DFT results

FeAuB8 (C2/m) by DFT (PBEsol) (remark: doubtful) → D(E) averaged from about 0.2 eV below to about 0.2 eV above E_F 0.305 states/eV per atom